Computed values

At the r2SCAN-D4//ωB97X-D3(BJ) level, the gas-phase ion-pair formation e⁻ + PPhCl2 → PPhCl⁺ + Cl⁻ + e⁻ (remark: not checked against measurements) shows a thermochemical threshold energy at 0 K of 7.13 eV.
At the transition-state theory on optB88-vdW//r2SCAN+rVV10 level, the reaction [C5H4N]* + HfCp2Me2 → Me* + [C5H4N]Hf(C5H5)2Me* (HfCp2Me2 = bis(cyclopentadienyl)dimethylhafnium) at a full inhibitor layer of pyridine (bound by pyridine → C5H4N* + ½ H2; 4.7 per nm²) on clean W(110) surface (1.48 nm² cell, gas at 10 Pa) (remark: not checked against measurements; a higher saddle may lie on the way; from a constrained structure, not a true saddle; with estimated vibrations) shows a Arrhenius activation energy of the reaction from the adsorbed state (250 °C) of 2.63 eV, a log10 of the rate constant of the reaction from the adsorbed state in s⁻¹ (250 °C) of -15.3, a log10 of the reverse rate constant in s⁻¹ (250 °C) of 9.1 and a log10 of the forward rate per site in s⁻¹, ignoring the reverse reaction (250 °C) of -22.2.
According to HSE06-D3(BJ)//r2SCAN+rVV10, the reaction O-H* + Ti(NMe2)4 → O-Ti(NMe2)3* + HNMe2 (Ti(NMe2)4 = tetrakis(dimethylamido)titanium) on a-HfO2 (6.7 OH/nm²) (1.19 nm² cell) (remark: r2SCAN+rVV10 missed its lab check on barriers; one patch of a glass that a learned potential made; other bonds change too) has a transition-state energy (relative to the separated reactants) of -1.53 eV.
At the r2SCAN level, an O atom (bonded to 1 In, 1 Ga and 2 Zn; 3.08 Å from the defect) at interstitial H (charge +1; as a hydroxyl; nearest metals Zn at 2.3 Å, Ga at 2.5 Å, Zn at 2.6 Å, Ga at 2.7 Å and Zn at 3.4 Å) in amorphous InGaZnO4 (a-InGaZnO4) (remark: such values missed their lab check; a learned potential made the glass) shows a quadrupole coupling C_Q of ¹⁷O of -2.90 MHz and a field-gradient asymmetry η of 0.54.
At the LAK on r2SCAN geometries level, an O atom (bonded to 3 Ga at 1.88 to 1.98 Å) in amorphous In-Ga-Zn oxide (In:Ga:Zn = 2:2:1) (defect-free, quenched sample 2) (remark: such values missed their lab check; a learned potential made the glass) shows a quadrupole coupling C_Q of ¹⁷O of 4.44 MHz.
At the r2SCAN+rVV10 with HSE06 band edges + a hydrogenic model with r2SCAN's band mass level, I on Te's site in α-GeTe (R3m) (in the growth that favours it most, with chemical potentials relative to the elements of -1.06 eV for I and -0.08 eV for Te) (remark: not checked against measurements) shows a formation energy with Fermi level at valence band top (charge 0) of 1.89 eV.
According to ωB97X-D3(BJ), the reaction of Ir(CH2CHCH2)(CO)3 with HCOOH to form Ir(HCOO)(CO)3 and CH3CHCH2 in the gas phase has an activation entropy at 298 K and 1 bar (from separated reactants, singlet path) of -161.4 J/(mol K) and a zero-point contribution to the activation enthalpy (from separated reactants, singlet path) of -10.8 kJ/mol.
According to ωB97M-V/SMD//B3LYP-D4 with 12 explicit outer waters, the aqueous half-reaction [Cu(OH)4]⁻ + e⁻ ⇌ [Cu(OH)4]²⁻ (remark: the method's mean absolute error on like measurements is 0.19 V) has a standard reduction potential vs SHE of 1.34 V.